compound; symmetry; method; energy of formation [eV/atom]
Al2NP; Pmc2_1; PET-MAD-S 1.6+D3(BJ) (machine-learned potential); -0.98